Computed values

We ran HSE06 on Ca4H6BrCl [No. 12] (remark: doubtful: it includes the strain energy of another functional's geometry) and found that its ΔH_mix relative to Ca2H3Br (P-3m1) and Ca2H3Cl (P-3m1) is 2.601 meV/atom.